TiMo2 (Fd-3m); HSE06; N(E) within ~0.4 eV of EF 0.429 states/eV per atom
Mo₅B₂P (I4/mcm); HSE06; N(E) within ~0.4 eV of EF 0.512 states/eV per atom
Co₃PtNi₃ (P6₃/m); r²SCAN+rVV10; N(E) within ~0.4 eV of EF 0.909 states/eV per atom; degree of spin polarisation around EF -67.93 %; maximum site-projected spin moment 2.031 Bohr magnetons
CrTaC₂ (R3̄m); WC; N(E) within ~0.4 eV of EF 0.572 states/eV per atom; degree of spin polarisation around EF 35.47 %; maximum site-projected spin moment 1.621 Bohr magnetons
Ta₂Mo₂Se₇Te (Pm), neutral selenium on the molybdenum site (Se_Mo) (next to 5 Se and 1 Te), cell size N_atoms = 24; LDA; N(E) within ~0.4 eV of EF 0.458 states/eV per atom
Rh₅Te₈ (P3̄m1), tellurium-site phosphorus (P_Te) (3-fold site), 1 in every 16 substituted; PBEsol; N(E) within ~0.4 eV of EF 0.565 states/eV per atom
Zr₂CuGe₄ (Cmcm), germanium-site silicon (Si_Ge) (site 3 of 4), 12.5% Si substitution; LDA; N(E) within ~0.4 eV of EF 0.301 states/eV per atom
corundum-type V₂O₃ (R3̄c); r²SCAN+rVV10; N(E) within ~0.4 eV of EF 0.480 states/eV per atom; degree of spin polarisation around EF 99.02 %; maximum site-projected spin moment 1.657 Bohr magnetons; vs observed: ordered moment 1.2 μB (for V)
SrInBi₂ (P4/mmm), neutral vacant indium site (Va_In), cell size N_atoms = 32; PBEsol; N(E) within ~0.4 eV of EF 0.474 states/eV per atom
Fe₂Pt (Pnma); PBEsol; N(E) within ~0.4 eV of EF 1.030 states/eV per atom; degree of spin polarisation around EF -29.95 %; maximum site-projected spin moment 2.742 Bohr magnetons
V₃S₄ (P6₃/m), sulfur-site chlorine (Cl_S) (4-fold site), 1 in every 16 substituted; LDA; N(E) within ~0.4 eV of EF 0.556 states/eV per atom
L12 PdCu₃ (Pm3̄m), palladium-site silver (Ag_Pd), 1 in every 8 substituted; PBEsol; N(E) within ~0.4 eV of EF 0.340 states/eV per atom
Hf₆C (P3̄1m), carbon-site germanium (Ge_C), 1 in every 4 substituted; r²SCAN; N(E) within ~0.4 eV of EF 0.746 states/eV per atom
Ti₃Bi (C2/c); HISS; N(E) within ~0.4 eV of EF 0.607 states/eV per atom
LaYFe2CSi2 (Cm); HISS; N(E) within ~0.4 eV of EF 0.265 states/eV per atom; mixing enthalpy with respect to C2/m Y₂Fe₂CSi₂ and C2/m La₂Fe₂CSi₂ 29.60 meV/atom
MnFe2Ni (P-6m2); r²SCAN+rVV10; N(E) within ~0.4 eV of EF 0.971 states/eV per atom; degree of spin polarisation around EF -64.73 %; maximum site-projected spin moment 3.499 Bohr magnetons